Crystal & Symmetry & System & Theory & Frequency of the lowest Γ-point optical mode (negative values denote imaginary frequencies) [1/cm] \\
\hline
Zn$_{3}$MgSe$_{2}$Te$_{2}$ & P3m1, No. 156 & -3.6% biaxial strain in the (0001) plane, other dimensions held & HSE & 25.98 \\